Task: estimate the r²SCAN result for CsPbBrCl2 (P4/mmm) (remark: doubtful: the cell and its end members may not have kept one structure).
Answer: mixing energy relative to CsPbCl3 and CsPbBr3 in the Pm-3m structure 1.946 meV/atom